Simulation summary

At the MS2 level, monoclinic Pb₅S₂I₆ (space group C2/m, monoclinic) shows a formation energy from the elements of -0.6 eV/atom. According to PBEsol, monoclinic SnCaSiO₅ (space group C2/c, monoclinic) has a formation energy from the elements of -2.6 eV/atom. According to SCAN, Mo2S3 (space group P21/m) has a formation energy from the elements of -0.8 eV/atom. Experimentally, it has a formation enthalpy of -427 kJ/mol (298 K). At the HSE06 level, Ba3NiTa2O9 (space group P-3m1) shows a formation energy from the elements of -2.9 eV/atom. At the vdW-DF-cx level, tetragonal gold(I) iodide (space group P4₂/ncm, tetragonal) shows a formation energy from the elements of 0.0 eV/atom. Measurements on it find a formation enthalpy of 0.2 kcal/mol (298 K). According to HSEsol, rhombohedral Sn₂Na₃ClF₆ (space group R3̄c, rhombohedral) has a formation energy from the elements of -2.5 eV/atom. At the PBE0 level, pyrochlore Re₂Cd₂O₇ shows a formation energy from the elements of -1.4 eV/atom. According to PBE+D3, hexagonal pentatitanium trisilicide has a formation energy from the elements of -0.8 eV/atom. Experimentally, it has a formation enthalpy of -138 kcal/mol (298 K). At the vdW-DF2 level, RbPSe6 (space group Pca21) shows a formation energy from the elements of -0.3 eV/atom. At the LDA level, chalcopyrite FeAgSe₂ (space group I4̄2d, tetragonal) shows a formation energy from the elements of 0.0 eV/atom. At the HSE06, corrected for spin-orbit coupling level, Pb2V2O5(SeO3)2 (space group P-1) shows a formation energy from the elements of -1.5 eV/atom. At the PET-MAD (a learned potential that was trained on r2SCAN), at its own relaxed structure and not DFT's level, zinc-blende aluminum arsenide shows a formation energy from the elements of -0.6 eV/atom. As measured, it has a formation enthalpy of -27.8 kcal/mol, or -0.603 eV/atom (298 K). According to PBE+D3, orthorhombic FeLa₄Sb₂S₁₀ (space group Pbcm, orthorhombic) has a formation energy from the elements of -1.5 eV/atom. At the BLYP level, cubic rubidium hexabromostannate shows a formation energy from the elements of -1.2 eV/atom. According to r2SCANh, tetragonal zinc tin antimonide (space group I4̄2d, tetragonal) has a formation energy from the elements of -0.1 eV/atom. According to RPA, β-thorium disilicide (on the r2SCAN structure) has a formation energy from the elements of -0.5 eV/atom. When it is measured, the formation enthalpy is -174.1 kJ/mol (hexagonal, 298 K).